Relaxed structures from a DFT study of interstitial F near the interface of SiO2 on Si(001) (model 2)

They can include metastable forms and reference structures, such as a clean host or a free molecule. Learned potentials proposed many of the starting structures, and made any amorphous part.

A periodic cell (FH6O84Si167, charge -1), relaxed in r2SCAN:
258
Lattice="12.1738 0 0 0 12.1738 0 0.0833 -0.0539 29.9199" pbc="T T T"
H 12.117 8.172 0.051
Si 9.066 6.947 0.208
Si 7.037 10.748 0.538
Si 4.097 5.237 0.668
O 7.848 7.934 0.653
Si 0.935 0.413 0.824
O 8.596 5.575 0.926
H 3.526 1.228 1.105
Si 10.055 3.008 1.089
O 3.839 6.788 1.051
Si 11.16 7.753 1.09
O 2.041 11.42 1.137
Si 4.911 1.755 1.216
Si 0.019 4.093 1.22
Si 10.91 11.645 1.259
Si 7.313 8.841 1.935
O 2.975 9.095 1.877
Si 6.144 0.049 2.21
Si 8.727 4.589 2.231
Si 1.128 2.334 2.304
Si 4.731 3.752 2.37
Si 3.529 7.645 2.409
Si 9.914 1.149 2.478
Si 12.048 6.065 2.462
Si 10.987 9.654 2.461
Si 2.506 10.56 2.451
Si 6.732 4.271 3.534
Si 5.579 7.997 3.495
Si 7.922 0.661 3.634
Si 9.025 9.187 3.616
Si 4.346 11.492 3.61
Si 2.952 3.001 3.682
Si 1.787 6.673 3.704
Si 10.264 5.456 3.819
Si 0.628 10.221 3.825
Si 11.638 1.81 3.875
Si 6.121 6.127 4.892
Si 3.67 1.157 4.975
Si 7.3 2.475 4.99
Si 9.628 7.348 5.041
Si 4.928 9.708 5.008
Si 8.481 10.992 5.013
Si 2.381 4.835 5.051
Si 0.038 12.103 5.128
Si 10.961 3.653 5.157
Si 1.209 8.427 5.165
Si 5.479 1.826 6.349
Si 4.281 5.48 6.303
Si 1.885 0.558 6.417
Si 9.102 3.032 6.427
Si 7.846 6.704 6.403
Si 11.487 7.888 6.43
Si 3.091 9.091 6.396
Si 6.692 10.355 6.398
Si 10.321 11.541 6.402
Si 0.605 4.267 6.485
Si 6.084 0.004 7.735
Si 4.871 3.66 7.708
Si 3.665 7.271 7.74
Si 9.726 1.193 7.768
Si 1.236 2.393 7.77
Si 8.489 4.872 7.763
Si 12.127 6.089 7.813
Si 7.269 8.532 7.768
Si 10.921 9.73 7.778
Si 2.47 10.912 7.772
Si 7.906 0.573 9.113
Si 11.573 1.776 9.128
Si 3.055 3.042 9.104
Si 6.675 4.246 9.12
Si 1.814 6.722 9.115
Si 5.451 7.914 9.124
Si 9.096 9.124 9.129
Si 0.602 10.337 9.109
Si 4.281 11.563 9.116
Si 10.306 5.463 9.154
Si 2.42 4.878 10.443
Si 3.646 1.202 10.471
Si 7.263 2.38 10.459
Si 10.936 3.605 10.467
Si 6.08 6.095 10.467
Si 9.713 7.319 10.49
Si 1.198 8.543 10.5
Si 4.862 9.748 10.489
Si 8.528 10.948 10.508
Si 12.185 12.13 10.523
Si 9.1 2.941 11.793
Si 0.588 4.278 11.798
Si 4.244 5.493 11.798
Si 7.892 6.724 11.841
Si 3.017 9.204 11.845
Si 6.696 10.346 11.847
Si 1.854 0.58 11.874
Si 5.451 1.776 11.855
Si 11.523 7.943 11.862
Si 10.369 11.488 11.906
Si 1.233 2.462 13.136
Si 4.838 3.645 13.144
Si 8.462 4.797 13.054
Si 3.608 7.34 13.109
Si 9.722 1.148 13.219
Si 12.105 6.091 13.155
Si 7.351 8.578 13.238
Si 2.419 10.958 13.341
Si 6.022 12.111 13.252
Si 10.991 9.704 13.373
Si 10.228 5.386 14.427
Si 1.741 6.86 14.427
Si 5.44 7.976 14.441
Si 11.6 1.843 14.478
Si 3.034 3.081 14.526
Si 6.682 4.226 14.463
Si 7.872 0.489 14.568
Si 9.146 9.107 14.766
Si 0.658 10.296 14.793
Si 4.266 11.498 14.75
Si 2.448 5.059 15.682
Si 6.161 6.157 15.692
Si 7.387 2.417 15.793
Si 10.958 3.645 15.842
Si 9.198 6.957 15.838
Si 12.184 0.137 15.964
Si 3.668 1.3 15.952
Si 1.061 8.342 16.111
Si 4.873 9.555 16.121
Si 8.508 10.97 16.143
O 7.646 6.617 16.307
Si 0.557 4.644 17.043
Si 4.143 6.075 16.989
Si 10.14 0.247 17.185
Si 5.582 1.99 17.177
Si 9.313 2.531 17.162
O 10.031 6.701 17.208
Si 1.788 0.959 17.321
Si 3.17 8.279 17.253
Si 6.789 9.956 17.526
O 5.362 3.366 18.019
Si 11.278 6.175 18.096
O 6.059 0.877 18.263
H 2.159 12.04 18.255
Si 1.485 3.059 18.478
Si 4.313 4.442 18.625
O 8.938 3.128 18.656
O 10.672 9.976 18.773
O 3.022 8.552 18.892
O 2.941 3.637 18.963
O 11.625 7.485 18.985
Si 6.021 11.607 18.981
F 10.658 5.164 19.183
Si 10.693 11.534 19.254
Si 7.431 8.45 19.378
O 6.497 7.097 19.469
O 9.029 8.097 19.546
Si 10.581 8.58 19.569
O 4.523 11.403 19.581
O 0.619 2.922 19.837
O 12.168 11.874 19.869
O 4.95 4.985 20.014
Si 8.928 3.02 20.268
O 7.01 11.613 20.264
Si 3.051 8.351 20.493
O 9.634 11.775 20.467
Si 5.529 6.383 20.576
H 7.066 9.207 20.595
O 8.037 1.751 20.709
O 10.398 2.702 20.839
O 2.413 0.094 20.866
O 4.264 7.346 20.925
Si 8.22 0.178 21.017
O 8.303 4.327 21.001
O 11.2 8.875 21.039
Si 3.715 11.302 20.97
O 1.611 7.861 21.058
Si 0.835 0.016 21.22
Si 11.957 2.761 21.19
O 3.3 9.77 21.216
Si 0.167 7.988 21.783
O 0.283 1.384 21.879
O 6.418 5.966 21.879
O 11.717 6.502 21.866
O 12.203 3.937 22.247
O 4.64 11.728 22.225
Si 7.385 4.725 22.283
O 0.7 11.03 22.314
H 8.144 12.095 22.456
O 6.553 3.406 22.741
Si 11.996 5.356 22.949
O 0.268 8.679 23.259
O 8.273 5.161 23.576
Si 0.105 10.259 23.583
O 1.174 5.777 23.711
Si 4.645 0.003 23.768
O 4.983 1.573 23.794
O 10.744 10.747 23.787
Si 6.137 2.639 24.1
O 10.828 5.356 24.054
O 3.188 11.907 24.42
Si 9.453 4.779 24.62
O 5.753 11.397 24.637
O 9.624 3.167 24.74
O 7.383 1.859 24.798
O 8.243 10.62 24.791
O 0.97 10.592 24.92
O 3.257 5.182 25.006
O 5.614 6.347 24.951
O 6.344 8.872 24.955
Si 9.762 11.089 25.024
O 5.537 3.737 25.116
O 9.699 0.53 25.234
Si 1.673 5.385 25.179
Si 8.877 1.913 25.431
Si 6.759 10.38 25.357
Si 4.763 5.084 25.501
Si 2.421 11.009 25.512
O 0.982 3.964 25.598
Si 6.056 7.593 25.879
O 3.312 9.711 25.89
O 9.194 5.436 26.081
O 1.315 6.599 26.199
O 10.348 10.18 26.224
O 2.929 2.478 26.559
O 7.38 7.232 26.732
O 0.471 1.543 26.813
Si 1.385 2.906 26.763
O 4.862 7.905 26.922
O 2.214 11.786 26.916
O 8.782 2.227 27.013
O 6.693 10.524 26.989
O 4.741 5.164 27.119
H 3.629 2.638 27.201
Si 8.28 6.01 27.282
Si 3.74 8.994 27.287
O 12.039 8.487 27.489
Si 1.112 7.416 27.585
Si 11.162 9.867 27.571
Si 0.935 0.231 27.68
O 7.31 4.802 27.782
O 2.441 8.286 27.936
O 12.058 11.191 27.857
O 5.429 2.913 28.084
O 1.128 3.686 28.14
Si 5.771 4.505 28.159
O 5.511 0.287 28.258
O 4.432 10.046 28.321
Si 5.847 10.861 28.359
O 9.299 0.149 28.486
Si 8.884 1.716 28.526
O 9.16 6.584 28.521
O 0.929 6.27 28.733
O 10.031 9.786 28.756
Si 5.867 1.666 29.039
O 1.277 0.759 29.176
O 7.463 1.81 29.285
Si 1.308 4.775 29.298
O 9.879 2.647 29.395
O 5.486 5.122 29.616
Si 9.407 11.091 29.576
O 2.881 4.697 29.743

A periodic cell (FH6O84Si167, charge -1), relaxed in r2SCAN:
258
Lattice="12.1738 0 0 0 12.1738 0 0.0833 -0.0539 29.9199" pbc="T T T"
H 12.112 8.172 0.05
Si 9.061 6.94 0.201
Si 7.037 10.745 0.544
O 7.845 7.928 0.649
Si 4.102 5.234 0.665
Si 0.93 0.412 0.833
O 8.595 5.568 0.924
O 3.85 6.786 1.048
H 3.526 1.222 1.101
Si 10.059 3.004 1.095
Si 11.156 7.747 1.086
O 2.038 11.416 1.134
Si 4.91 1.751 1.214
Si 0.023 4.087 1.219
Si 10.908 11.643 1.264
Si 7.314 8.833 1.934
O 2.977 9.089 1.873
Si 6.143 0.046 2.212
Si 8.728 4.584 2.23
Si 1.129 2.33 2.311
Si 4.732 3.747 2.369
Si 3.532 7.639 2.406
Si 2.506 10.554 2.446
Si 9.913 1.146 2.485
Si 12.049 6.06 2.458
Si 10.986 9.647 2.459
Si 6.734 4.262 3.533
Si 5.581 7.99 3.495
Si 7.922 0.653 3.638
Si 9.026 9.176 3.616
Si 4.345 11.484 3.61
Si 2.956 2.994 3.685
Si 1.79 6.664 3.7
Si 10.268 5.449 3.817
Si 0.63 10.211 3.821
Si 11.639 1.804 3.881
Si 6.122 6.117 4.89
Si 3.672 1.148 4.977
Si 7.3 2.468 4.993
Si 9.632 7.338 5.041
Si 4.93 9.699 5.009
Si 8.485 10.981 5.014
Si 2.383 4.827 5.051
Si 0.042 12.093 5.127
Si 10.963 3.647 5.16
Si 1.213 8.418 5.162
Si 4.284 5.47 6.303
Si 1.888 0.545 6.418
Si 5.479 1.815 6.353
Si 9.105 3.021 6.428
Si 7.849 6.69 6.4
Si 11.494 7.873 6.429
Si 3.093 9.078 6.398
Si 6.696 10.342 6.398
Si 10.329 11.526 6.402
Si 0.609 4.253 6.489
Si 6.09 -0.009 7.735
Si 4.87 3.651 7.711
Si 3.665 7.257 7.744
Si 9.734 1.179 7.764
Si 1.241 2.377 7.774
Si 8.492 4.86 7.763
Si 12.133 6.075 7.815
Si 7.271 8.515 7.764
Si 10.93 9.713 7.777
Si 2.474 10.899 7.774
Si 7.918 0.556 9.108
Si 11.579 1.753 9.13
Si 3.055 3.034 9.113
Si 6.678 4.233 9.119
Si 1.817 6.704 9.124
Si 5.454 7.899 9.124
Si 9.103 9.1 9.12
Si 0.61 10.314 9.117
Si 4.286 11.551 9.116
Si 10.312 5.444 9.154
Si 3.659 1.192 10.471
Si 7.277 2.364 10.45
Si 10.946 3.584 10.467
Si 2.415 4.864 10.462
Si 6.08 6.079 10.469
Si 9.723 7.301 10.488
Si 1.208 8.522 10.516
Si 4.863 9.733 10.487
Si 8.534 10.922 10.494
Si 12.182 12.102 10.527
Si 5.474 1.763 11.85
Si 9.115 2.915 11.788
Si 0.576 4.264 11.821
Si 4.248 5.475 11.81
Si 7.9 6.707 11.832
Si 6.7 10.335 11.832
Si 1.86 0.562 11.858
Si 11.527 7.919 11.873
Si 3.034 9.177 11.861
Si 10.363 11.435 11.909
Si 8.486 4.78 13.04
Si 1.239 2.433 13.129
Si 4.873 3.629 13.145
Si 3.627 7.316 13.141
Si 9.712 1.098 13.2
Si 12.091 6.081 13.192
Si 7.347 8.567 13.218
Si 6.032 12.094 13.243
Si 2.414 10.946 13.327
Si 10.97 9.652 13.403
Si 11.593 1.778 14.44
Si 3.065 3.035 14.499
Si 6.714 4.255 14.461
Si 10.189 5.415 14.477
Si 1.747 6.833 14.452
Si 5.49 7.923 14.467
Si 7.87 0.47 14.578
Si 4.268 11.478 14.727
Si 9.097 9.047 14.805
Si 0.659 10.277 14.785
Si 2.532 5.014 15.649
Si 7.391 2.425 15.775
Si 10.937 3.584 15.764
Si 6.38 6.19 15.758
Si 3.684 1.265 15.949
Si 8.881 6.859 15.868
Si 12.18 0.107 15.97
Si 1.074 8.348 16.118
Si 4.869 9.541 16.09
Si 8.504 10.95 16.166
Si 0.628 4.416 16.893
Si 4.226 6.056 16.98
Si 10.134 0.26 17.197
Si 5.594 1.992 17.169
Si 9.311 2.53 17.15
Si 3.194 8.253 17.23
Si 1.823 0.838 17.329
O 9.51 6.552 17.368
Si 6.744 9.957 17.519
O 12.142 5.728 17.661
O 5.349 3.346 18.041
O 6.115 0.89 18.244
H 2.199 11.861 18.191
Si 10.797 6.292 18.305
Si 1.501 2.939 18.443
O 8.963 3.16 18.643
Si 4.286 4.415 18.636
O 3.061 8.545 18.866
O 2.916 3.593 18.961
O 11.167 7.663 19.026
O 10.369 10.123 18.95
Si 6.056 11.629 18.974
Si 10.647 11.673 19.333
F 10.358 5.279 19.443
O 6.356 7.093 19.508
Si 7.15 8.532 19.473
O 4.573 11.474 19.618
O 0.498 2.937 19.724
Si 10.278 8.76 19.781
O 8.725 8.318 19.897
O 12.179 11.865 19.874
O 4.868 4.951 20.053
O 7.133 11.618 20.193
Si 8.882 3.101 20.259
Si 2.992 8.376 20.468
Si 5.404 6.362 20.622
H 6.517 9.279 20.583
O 9.703 12.058 20.603
O 7.944 1.857 20.685
O 2.422 0.127 20.865
O 10.335 2.798 20.895
Si 8.198 0.306 21.036
O 8.217 4.403 20.973
O 4.121 7.304 20.97
O 1.493 7.987 20.961
Si 3.721 11.328 20.975
Si 11.92 2.82 21.136
Si 0.84 0.063 21.219
O 11.074 8.982 21.171
O 3.293 9.793 21.175
O 0.279 1.453 21.823
Si 0.106 8.079 21.793
O 6.309 5.97 21.921
O 11.684 6.582 21.872
O 0.077 4.022 22.141
Si 7.326 4.754 22.286
O 4.634 11.715 22.25
O 0.708 11.117 22.355
H 8.031 0.052 22.469
O 6.544 3.41 22.756
Si 11.985 5.399 22.911
O 0.303 8.743 23.269
O 8.24 5.195 23.562
Si 0.109 10.318 23.605
O 1.144 5.812 23.709
Si 4.638 0.01 23.788
O 4.966 1.58 23.793
O 10.74 10.779 23.799
O 10.804 5.33 23.997
Si 6.114 2.649 24.112
O 3.182 11.923 24.442
Si 9.425 4.791 24.592
O 9.578 3.179 24.724
O 5.747 11.413 24.661
O 7.348 1.867 24.83
O 8.235 10.623 24.791
O 3.231 5.209 25.001
O 5.597 6.355 24.959
O 6.328 8.882 24.953
O 0.957 10.637 24.955
Si 9.75 11.106 25.033
O 5.502 3.749 25.116
O 9.672 0.545 25.242
Si 1.645 5.404 25.172
Si 8.851 1.928 25.44
Si 6.753 10.385 25.364
Si 4.734 5.098 25.504
Si 2.417 11.033 25.54
O 0.959 3.978 25.584
Si 6.044 7.603 25.88
O 3.299 9.726 25.908
O 9.189 5.456 26.056
O 1.29 6.61 26.202
O 10.338 10.196 26.231
O 2.92 2.508 26.517
Si 1.376 2.921 26.747
O 7.375 7.246 26.725
O 0.466 1.555 26.815
O 4.853 7.914 26.927
O 2.222 11.81 26.945
O 8.785 2.247 27.022
O 6.694 10.516 26.998
O 4.713 5.167 27.123
H 3.615 2.613 27.176
Si 8.271 6.016 27.265
Si 3.732 9.002 27.298
O 12.033 8.5 27.495
Si 1.102 7.423 27.592
Si 11.157 9.88 27.575
Si 0.927 0.248 27.692
O 7.293 4.808 27.749
O 2.434 8.289 27.943
O 12.054 11.203 27.86
O 5.425 2.909 28.073
O 1.135 3.7 28.127
Si 5.759 4.504 28.146
O 5.52 0.287 28.258
O 4.429 10.05 28.332
Si 5.848 10.859 28.367
O 9.29 0.154 28.488
Si 8.883 1.724 28.531
O 9.149 6.575 28.513
O 0.924 6.275 28.738
O 10.027 9.794 28.759
Si 5.867 1.67 29.037
O 1.261 0.777 29.189
O 7.461 1.825 29.288
Si 1.309 4.778 29.296
O 9.883 2.646 29.401
O 5.489 5.114 29.61
Si 9.402 11.097 29.58
O 2.881 4.7 29.744

A periodic cell (FH6O84Si167, charge -1), relaxed in r2SCAN:
258
Lattice="12.1738 0 0 0 12.1738 0 0.0833 -0.0539 29.9199" pbc="T T T"
H 12.116 8.181 0.053
Si 9.065 6.951 0.204
Si 7.035 10.752 0.543
Si 4.101 5.242 0.669
O 7.848 7.937 0.653
Si 0.935 0.415 0.82
O 8.596 5.577 0.919
H 3.527 1.234 1.102
Si 10.053 3.011 1.084
O 3.844 6.794 1.051
Si 11.158 7.758 1.09
O 2.042 11.424 1.138
Si 4.912 1.76 1.215
Si 0.016 4.097 1.224
Si 10.91 11.649 1.257
Si 7.312 8.844 1.936
O 2.975 9.101 1.877
Si 6.142 0.054 2.213
Si 8.726 4.594 2.226
Si 1.127 2.337 2.302
Si 4.732 3.757 2.37
Si 3.529 7.651 2.409
Si 9.911 1.154 2.475
Si 12.046 6.071 2.462
Si 10.986 9.659 2.462
Si 2.506 10.565 2.453
Si 6.732 4.279 3.533
Si 5.579 8.005 3.497
Si 7.92 0.669 3.635
Si 9.023 9.195 3.618
Si 4.344 11.499 3.613
Si 2.95 3.008 3.681
Si 1.786 6.681 3.702
Si 10.261 5.465 3.816
Si 0.627 10.228 3.825
Si 11.633 1.817 3.873
Si 6.12 6.136 4.893
Si 3.667 1.166 4.976
Si 7.297 2.485 4.99
Si 2.38 4.843 5.049
Si 9.627 7.356 5.041
Si 4.928 9.717 5.012
Si 8.479 11.001 5.015
Si 0.034 12.112 5.127
Si 10.957 3.662 5.154
Si 1.209 8.435 5.165
Si 4.279 5.49 6.302
Si 1.879 0.57 6.416
Si 5.475 1.837 6.351
Si 9.098 3.045 6.427
Si 7.845 6.716 6.405
Si 11.486 7.898 6.43
Si 3.089 9.099 6.398
Si 6.691 10.367 6.402
Si 10.318 11.553 6.404
Si 0.602 4.278 6.482
Si 6.081 0.018 7.739
Si 4.867 3.673 7.71
Si 3.663 7.279 7.742
Si 9.724 1.208 7.767
Si 1.233 2.407 7.768
Si 8.486 4.885 7.766
Si 12.125 6.099 7.813
Si 7.268 8.543 7.771
Si 10.918 9.74 7.777
Si 2.465 10.923 7.769
Si 7.905 0.591 9.115
Si 11.569 1.795 9.128
Si 3.049 3.06 9.105
Si 6.67 4.261 9.124
Si 1.811 6.732 9.117
Si 5.449 7.923 9.126
Si 9.097 9.138 9.133
Si 0.598 10.348 9.109
Si 4.271 11.577 9.114
Si 10.304 5.476 9.156
Si 3.642 1.221 10.469
Si 7.267 2.399 10.464
Si 10.935 3.623 10.475
Si 2.413 4.891 10.451
Si 6.072 6.106 10.477
Si 9.711 7.33 10.493
Si 1.19 8.553 10.499
Si 4.85 9.759 10.482
Si 8.529 10.967 10.507
Si 12.184 12.149 10.515
Si 5.451 1.793 11.849
Si 9.102 2.965 11.806
Si 0.58 4.301 11.813
Si 4.233 5.508 11.811
Si 7.891 6.732 11.845
Si 3.007 9.214 11.844
Si 6.684 10.365 11.827
Si 1.846 0.607 11.869
Si 11.518 7.953 11.868
Si 10.373 11.514 11.903
Si 1.228 2.484 13.146
Si 4.84 3.655 13.146
Si 8.469 4.818 13.081
Si 3.573 7.352 13.125
Si 9.736 1.172 13.228
Si 12.095 6.11 13.183
Si 7.325 8.597 13.212
Si 6.024 12.127 13.238
Si 2.416 10.984 13.321
Si 10.989 9.726 13.36
Si 5.422 7.987 14.429
Si 11.602 1.886 14.51
Si 3.038 3.089 14.527
Si 6.679 4.238 14.473
Si 10.223 5.419 14.477
Si 1.716 6.873 14.479
Si 7.878 0.499 14.553
Si 9.117 9.144 14.719
Si 4.263 11.518 14.727
Si 0.66 10.325 14.773
Si 2.45 5.05 15.702
Si 6.139 6.174 15.69
Si 7.402 2.416 15.784
Si 9.159 7.033 15.818
Si 3.677 1.306 15.948
Si 10.955 3.683 15.906
Si 12.188 0.147 15.96
Si 1.056 8.41 16.139
Si 4.854 9.58 16.092
Si 8.5 10.981 16.128
O 7.621 6.651 16.294
Si 4.133 6.094 17
Si 0.623 4.556 17.108
Si 10.145 0.23 17.184
Si 5.596 2.012 17.164
Si 9.311 2.517 17.182
O 9.986 6.93 17.204
Si 3.174 8.306 17.245
Si 1.82 0.879 17.327
Si 6.747 10.001 17.491
O 5.425 3.432 17.944
O 0.171 5.886 18.018
H 2.212 11.913 18.195
O 6.032 0.942 18.308
Si 10.943 6.58 18.447
Si 1.564 2.958 18.507
Si 4.344 4.437 18.613
O 8.909 3.084 18.682
O 10.688 9.911 18.748
O 3.031 3.542 18.948
O 3.062 8.586 18.887
Si 6.026 11.645 18.969
Si 10.723 11.47 19.228
F 10.214 5.448 19.314
O 6.462 7.082 19.445
Si 7.242 8.532 19.398
Si 10.446 8.532 19.566
O 4.549 11.409 19.608
O 8.83 8.35 19.749
O 12.208 11.815 19.824
O 0.729 2.898 19.896
O 4.964 4.952 20.02
O 7.076 11.621 20.203
Si 8.951 3.009 20.295
Si 3.07 8.348 20.481
H 6.644 9.249 20.546
O 9.696 11.727 20.468
Si 5.521 6.362 20.573
O 8.139 1.714 20.81
O 10.463 2.788 20.792
O 2.419 0.07 20.886
O 4.25 7.314 20.924
Si 8.28 0.123 21.021
O 8.287 4.295 21.026
O 1.614 7.85 21.003
O 11.229 8.779 20.968
Si 3.732 11.29 20.987
Si 0.833 -0.036 21.2
Si 12.004 2.734 21.206
O 3.321 9.754 21.231
O 11.777 6.426 21.813
Si 0.186 7.934 21.757
O 0.239 1.313 21.864
O 6.417 5.963 21.875
O 4.658 11.721 22.239
O 0.09 3.87 22.309
Si 7.364 4.71 22.292
O 0.684 10.966 22.281
H 8.169 11.965 22.442
O 6.512 3.402 22.744
Si 12.016 5.314 22.948
O 0.246 8.628 23.231
O 8.245 5.139 23.594
Si 0.096 10.211 23.562
O 1.165 5.781 23.733
Si 4.643 -0.006 23.783
O 4.966 1.566 23.822
O 10.739 10.709 23.78
O 10.809 5.347 24.008
Si 6.125 2.633 24.109
O 3.179 11.881 24.412
Si 9.448 4.767 24.613
O 9.633 3.157 24.736
O 5.751 11.398 24.659
O 7.386 1.855 24.785
O 8.241 10.606 24.796
O 0.972 10.541 24.893
O 3.253 5.167 25.015
O 5.602 6.346 24.952
O 6.334 8.87 24.959
Si 9.763 11.073 25.017
O 5.54 3.731 25.134
O 9.7 0.517 25.213
Si 1.672 5.382 25.195
Si 8.88 1.901 25.42
Si 6.758 10.374 25.367
Si 4.761 5.079 25.508
Si 2.41 10.981 25.501
O 0.975 3.964 25.612
Si 6.053 7.588 25.881
O 3.31 9.693 25.893
O 9.209 5.428 26.077
O 1.323 6.599 26.213
O 10.351 10.174 26.224
O 2.919 2.46 26.574
O 7.386 7.223 26.717
O 0.462 1.541 26.817
Si 1.379 2.902 26.774
O 4.869 7.902 26.937
O 2.191 11.767 26.896
O 8.784 2.212 27.003
O 6.699 10.516 26.999
O 4.74 5.167 27.125
H 3.627 2.65 27.2
Si 8.287 6.005 27.274
Si 3.743 8.989 27.295
O 12.041 8.487 27.495
Si 1.115 7.417 27.598
Si 11.157 9.864 27.575
Si 0.928 0.225 27.677
O 7.314 4.8 27.776
O 12.047 11.191 27.864
O 2.444 8.285 27.95
O 5.429 2.915 28.084
O 1.125 3.685 28.15
Si 5.775 4.506 28.161
O 5.514 0.288 28.256
O 4.43 10.05 28.322
Si 5.848 10.861 28.365
O 9.297 0.146 28.485
Si 8.885 1.714 28.521
O 9.16 6.587 28.515
O 0.926 6.271 28.744
O 10.023 9.783 28.757
Si 5.868 1.668 29.038
O 1.284 0.752 29.171
O 7.464 1.814 29.279
Si 1.309 4.776 29.306
O 9.879 2.648 29.388
O 5.492 5.125 29.618
Si 9.404 11.09 29.578
O 2.885 4.702 29.744
